Calculated properties

hexagonal SrMg$_{4}$Ti in No. 187 was studied in LDA, where its formation energy from the elements equals 0.2 eV/atom.